Simulation summary

r²SCAN predicts that a Si substitutional on P in Ag<sub>5</sub>PO<sub>4</sub>Se (P4/nmm) (1 in every 4 substituted) has a length of lattice vector a of 6.881 angstrom, a unit-cell edge length c of 7.246 angstrom, a ⟨d⟩ from the doped site to its 4 NNs of 1.640 angstrom and a relative variation of the volume per atom of -0.320 %.